| Formula | System | Functional | Remark | Initial-state O 1s binding-energy shift (relative to its element's mean in the defect-free film) [eV] | Initial-state O 1s binding-energy shift (relative to the same atom without the defect) [eV] |
|---|---|---|---|---|---|
| amorphous indium-gallium oxide (1:5 In:Ga) | O atom (bonded to 1 In and 2 Ga; 3.07 Å from the defect) at an O vacancy holding one H (charge -1; as H on metal; the missing O was bonded to 1 In and 2 Ga; nearest metals In at 1.9 Å, Ga at 2.0 Å, Ga at 2.8 Å, Ga at 3.5 Å and Ga at 3.6 Å) | r2SCAN meta-GGA | not checked against measurements; a learned potential made the glass; it may ionize in a larger cell; metals trap two of the electrons, and in HSE06 such forms are almost never as stable as charge +1; without the cell's charged background, about 0.2 eV higher per unit of positive charge; with the core hole its sign may differ | -0.37 | -0.17 |
| amorphous indium-gallium oxide (1:2 In:Ga) | O atom (bonded to 2 In and 2 Ga; 3.16 Å from the defect) at an O vacancy holding one H (charge -1; as H on metal; the missing O was bonded to 2 In and 1 Ga; nearest metals In at 1.6 Å, Ga at 1.8 Å, In at 2.5 Å, Ga at 3.1 Å and Ga at 3.3 Å) | r2SCAN meta-GGA | not checked against measurements; a learned potential made the glass; metals trap two of the electrons, and in HSE06 such forms are almost never as stable as charge +1; without the cell's charged background, about 0.2 eV higher per unit of positive charge; with the core hole its sign may differ | -0.16 | -0.12 |
| amorphous indium-zinc oxide (1:5 In:Zn) | O atom (bonded to 1 In and 3 Zn; 2.92 Å from the defect) at an O vacancy holding two H (charge 0; as two H on metals; the missing O was bonded to 2 In and 2 Zn; nearest metals Zn at 1.9 Å, In at 2.2 Å, In at 2.5 Å, Zn at 2.7 Å and Zn at 3.6 Å) | r2SCAN meta-GGA | not checked against measurements; a learned potential made the glass; with the core hole its sign may differ | 0.00 | 0.22 |
| amorphous indium-zinc oxide (1:3 In:Zn) | O atom (bonded to 1 In and 3 Zn; 3.05 Å from the defect) at an O vacancy (charge +2; the missing O was bonded to 1 In and 3 Zn; nearest metals Zn at 2.4 Å, In at 2.4 Å, Zn at 2.5 Å, Zn at 2.7 Å and Zn at 2.9 Å) | r2SCAN meta-GGA | not checked against measurements; a learned potential made the glass; without the cell's charged background, about 0.2 eV higher per unit of positive charge; with the core hole its sign may differ | 0.32 | 0.34 |